First-principles data

Q: What does rVV10 give for Rh<sub>Si</sub> in orthorhombic SiS<sub>2</sub> (6.25% Rh-doped)?
A: The calculated max. energy gap near E<sub>F</sub> is 0.868 eV and the calculated electronic gap between occupied and empty levels is 0.331 eV.

Q: What does r²SCAN give for the (110) facet of cubic RuCo<sub>2</sub>Al (No. 225) (thickness t = 6.1 Å) (remark: doubtful)?
A: The γ<sub>surf</sub> is 2.41 J/m2.

Q: What does PBEsol+DMFT give for orthorhombic Rh<sub>2</sub>Ni (No. 59)?
A: The calculated E<sub>g</sub> is 0.00 eV.

Q: What does LAK give for the (010) facet of orthorhombic Cs<sub>2</sub>PdSb<sub>2</sub> (No. 63) (thickness t = 7.5 Å) (remark: doubtful: it includes the strain energy of another functional's geometry)?
A: The γ<sub>surf</sub> is 0.19 J/m2.

Task: estimate the GGA-PBEsol result for As<sub>Ge</sub> (next to 2 Ge and 2 Sn) in tetragonal SnGe (No. 115) (substitution level 1/16).
Answer: near-Fermi-level density of states (DOS, window half-width ≈ 0.4 eV) 0.164 states/eV per atom

Task: estimate the WC result for the (010) facet of monoclinic Pt<sub>7</sub>Cu<sub>5</sub> (No. 12) (thickness t = 12.1 Å) (remark: doubtful: it includes the strain energy of another functional's geometry).
Answer: γ<sub>surf</sub> 2.48 J/m2

Task: estimate the r²SCAN result for Va<sub>Mg</sub><sup>0</sup> (14-fold site) in tetragonal Mg<sub>3</sub>Ag<sub>7</sub>Ga<sub>2</sub> (No. 139) (calculated in a cell of 24 atoms).
Answer: average outward displacement of the defect's nearest neighbors -0.079 Å and displacement d<sub>max</sub> of the most displaced host atom 0.147 Å

Task: estimate the r²SCAN result for Ca<sub>Mg</sub><sup>0</sup> in hexagonal Ca<sub>5</sub>Mg (No. 189) (calculated in a cell of 36 atoms).
Answer: average outward displacement of the defect's nearest neighbors 0.073 Å and displacement d<sub>max</sub> of the most displaced host atom 0.088 Å

Q: What does HISS give for As2Se3 (P-3m1) (remark: doubtful)?
A: The m<sub>h</sub>* (harmonic average over directions) is 0.423 m₀.

Q: What does optPBE-vdW give for the (0001) facet of hexagonal MnAu<sub>3</sub> (No. 194) (thickness t = 11.7 Å) (remark: not the ground state; doubtful: it includes the strain energy of another functional's geometry)?
A: The γ<sub>surf</sub> is 0.91 J/m2.

Q: What does r²SCAN give for Sn<sub>Si</sub> in C40 CrSi<sub>2</sub> (No. 180) (substitution level 1/18)?
A: The unit-cell edge length a is 4.417 Å, the unit-cell parameter c is 6.380 Å, the average distance from the dopant site to its 10 nearest neighbors is 2.604 Å and the ΔV<sub>atom</sub>/V<sub>atom</sub> is 3.427 %.

Q: What does WC give for orthorhombic Ga<sub>5</sub>P<sub>2</sub>AsSb<sub>2</sub> (No. 44)?
A: The calculated minimum direct energy gap is 0.196 eV.

Q: What does DFT-LDA give for Va<sub>Al</sub><sup>0</sup> in chalcopyrite AgAlS<sub>2</sub> (No. 122) (calculated in a cell of 40 atoms) (remark: doubtful)?
A: The total spin moment per cell is 0.248 μB and the largest atomic spin magnetic moment is 0.016 μB.

Q: What does PET-OMat-S (machine-learned potential) give for a neutral C vacancy in TaNbC (P3m1) (27-atom cell, from the pure elements)?
A: The formation energy is 2.72 eV.

Task: estimate the GGA-PBEsol result for the (110) facet of monoclinic LaCN<sub>2</sub>F (No. 11) (thickness t = 12.6 Å).
Answer: γ<sub>surf</sub> 0.51 J/m2

Task: estimate the PBEsol+DMFT result for Ag<sub>Pd</sub> (site 2 of 2) in hexagonal Co<sub>3</sub>Pd<sub>4</sub>Ni (No. 187) (25% Ag-doped).
Answer: largest paramagnetic-state d-shell local moment at long times 1.729 μB and maximum equal-time d-shell moment 1.930 μB

Q: What does r²SCAN give for Va<sub>Ge</sub><sup>0</sup> (site 2 of 3) in orthorhombic Si<sub>2</sub>CGe (No. 25) (relative to the pure elements, supercell of 48 atoms)?
A: The formation energy is -0.53 eV.

Q: What does r²SCAN+D3(BJ) give for TaSn3S2Se6 (P3m1)?
A: The near-Fermi-level density of states (DOS, window half-width ≈ 0.4 eV) is 0.201 states/eV per atom.

Q: What does r²SCAN+rVV10 give for Cr<sub>Mo</sub> in hexagonal TaWMo<sub>2</sub>Se<sub>8</sub> (No. 187) (substitution level 1/6)?
A: The near-Fermi-level density of states (DOS, window half-width ≈ 0.4 eV) is 0.208 states/eV per atom.

Q: What does HSE give for the (11-20) facet of trigonal Au<sub>2</sub>AgInSb (No. 156) (thickness t = 4.3 Å)?
A: The near-Fermi-level density of states (DOS, window half-width ≈ 0.2 eV) is 0.147 states/eV per atom.

Q: What does r²SCAN give for the (100) facet of orthorhombic SrS<sub>3</sub> (No. 41) (thickness t = 6.7 Å)?
A: The γ<sub>surf</sub> is 0.32 J/m2.

Task: estimate the GGA-PBEsol result for tetragonal Sc<sub>4</sub>ZrRh<sub>5</sub> (No. 123) (remark: doubtful).
Answer: near-Fermi-level density of states (DOS, window half-width ≈ 0.2 eV) 0.484 states/eV per atom

Task: estimate the GGA-PBEsol result for a thin (110)-oriented layer of Ba<sub>2</sub>MgAu (approximately 8 Å thick, indexed in the ordered unit cell, with Ni on the outermost Au sites).
Answer: calculated E<sub>g</sub> 0.00 eV

Q: What does SevenNet-0+D3(BJ) (machine-learned potential) give for the (100) surface of BeZn3Te4 (I-42m) (8.9 Å film)?
A: The γ<sub>surf</sub> is 0.89 J/m2.

Task: estimate the HSE result for Al<sub>Co</sub><sup>0</sup> in tetragonal CoGa<sub>4</sub>Al (No. 140) (relative to the pure elements, supercell of 24 atoms) (remark: doubtful: it includes the strain energy of another functional's geometry).
Answer: formation energy 1.70 eV

Q: What does N12 give for Va<sub>Ni</sub><sup>0</sup> (site 2 of 2) in hexagonal Ni<sub>6</sub>CuGe (No. 187) (calculated in a cell of 24 atoms)?
A: The near-Fermi-level density of states (DOS, window half-width ≈ 0.4 eV) is 1.300 states/eV per atom, the spin polarization near the Fermi level is -14.86 % and the largest atomic spin magnetic moment is 0.186 μB.

Q: What does r²SCAN give for O<sub>N</sub> in rhombohedral Sr<sub>4</sub>N<sub>2</sub>HBr (No. 166) (substitution level 1/8)?
A: The substitution energy is -2.82 eV.

Q: What does rev-vdW-DF2 give for the (010) surface of OsBiSe (P21/c) (9.6 Å film) (remark: doubtful: it includes the strain energy of another functional's geometry)?
A: The γ<sub>surf</sub> is 1.09 J/m2.

Q: What does HISS give for the (100) facet of tetragonal Cd<sub>2</sub>SnSiP<sub>4</sub> (No. 82) (thickness t = 14.4 Å)?
A: The calculated minimum direct energy gap is 1.799 eV.

Q: What does v2-sregTM give for the (110) surface of YbPdBi (F-43m) (4.7 Å film) (remark: 4f levels left out)?
A: The calculated E<sub>g</sub> is 0.00 eV.

Q: What does HSE give for the (001) facet of trirutile NiTa<sub>2</sub>O<sub>6</sub> (thickness t = 13.5 Å)?
A: The net magnetic moment μ is 0.22 μ_B/atom.

Task: estimate the r²SCAN result for the (100) facet of orthorhombic TiTe (No. 62) (thickness t = 10.1 Å).
Answer: near-Fermi-level density of states (DOS, window half-width ≈ 0.2 eV) 0.887 states/eV per atom